Formula  System  Functional  Remark  Oxygen-17 quadrupolar coupling C_Q [MHz]
amorphous oxide with a metal composition of In:Ga:Zn = 2:1:1  O atom (bonded to 3 In; 2.71 Å from the defect) at an O vacancy holding one H (charge -1; as H on metal; the missing O was bonded to 2 In and 2 Zn; nearest metals Zn at 1.5 Å, Zn at 2.1 Å, In at 2.5 Å, In at 2.5 Å and In at 2.9 Å)  HSE06 on r2SCAN geometries  such values missed their lab check; a learned potential made the glass; it may ionize in a larger cell; metals trap two of the electrons, and in HSE06 such forms are almost never as stable as charge +1; includes a lasting rearrangement of the glass  5.38